Computed values

isolated Co adatom on Mo(110) with 25% Pd in the top layer by r2SCAN+rVV10 (remark: functionals disagree on its spin; the added element's arrangement is assumed) => distance to the nearest Mo atom (at its lowest site) 2.39 Å, height above the clean surface's outermost atom (at its lowest site) 1.55 Å, Bader charge (at its lowest site) -0.11 e, magnitude of its Hirshfeld spin moment (at its lowest site) 1.99 μB